SevenNet-l3i5 (machine-learned potential) run on HfN4V3 in P4/mmm, no. 123 finished: Voigt–Reuss–Hill shear modulus = 56.56 GPa, E_Hill = 161.6 GPa, C11 = 464.9 GPa, C12 = 388.6 GPa, C13 = 242.9 GPa, C33 = 723.7 GPa
PBE run on MoN3W2 in P-6m2, no. 187, biaxially strained by +1% in the (0001) plane finished: calculated bandgap = 0.00 eV